{"formula": "orthorhombic Ti4TaCo", "sg": "Cmmm", "xc": "DFT (r2SCAN)", "magnetic moment [μB/atom]": 0.21}
{"formula": "tetragonal PaRu2Au", "sg": "P4/mmm", "xc": "DFT (r2SCAN)", "magnetic moment [μB/atom]": 0.13}
{"formula": "tetragonal ordered V3W0.5Mo0.5", "sg": "P4/mmm", "xc": "DFT (r2SCAN)", "magnetic moment [μB/atom]": 0.00}
{"formula": "orthorhombic Sc11Mg9Rh4", "sg": "Cmmm", "xc": "DFT (r2SCAN)", "magnetic moment [μB/atom]": 0.04}
{"formula": "CaW2O6", "sg": "C2/m", "xc": "r²SCAN+U", "magnetic moment [μB/atom]": 0.22}
{"formula": "Rb2MgCrF6", "sg": "I4/mmm", "xc": "r²SCAN+U", "magnetic moment [μB/atom]": 0.40}
{"formula": "orthorhombic CsCuRhF6", "sg": "Imma", "xc": "DFT (r2SCAN)", "magnetic moment [μB/atom]": 0.00}
{"formula": "tetragonal BiSnMoO6", "sg": "P42nm", "xc": "r²SCAN+U", "magnetic moment [μB/atom]": 0.11}
{"formula": "SrLaNb2O8", "sg": "I-4", "xc": "DFT (r2SCAN)", "magnetic moment [μB/atom]": 0.08}
{"formula": "monoclinic Ca2CrTaO6", "sg": "P21/c", "xc": "r²SCAN+U", "magnetic moment [μB/atom]": 0.00}
{"formula": "orthorhombic V12Pt3As", "sg": "Pmmm", "xc": "DFT (r2SCAN)", "magnetic moment [μB/atom]": 0.00}
{"formula": "Cs2KCoCl6", "sg": "Immm", "xc": "r²SCAN+U+rVV10", "magnetic moment [μB/atom]": 0.00}
{"formula": "triclinic Mn(H2PO4)2·4H2O", "sg": "P-1", "xc": "r²SCAN+U+rVV10", "magnetic moment [μB/atom]": 0.00}
{"formula": "Ba2CuPtO6", "sg": "P-3m1", "xc": "DFT (r2SCAN)", "magnetic moment [μB/atom]": 0.00}
{"formula": "monoclinic Sr2GdWO6", "sg": "C2/m", "xc": "r²SCAN+U", "magnetic moment [μB/atom]": 0.00}
{"formula": "cubic FrCrN2", "sg": "Fd-3m", "xc": "DFT (r2SCAN)", "magnetic moment [μB/atom]": 0.25}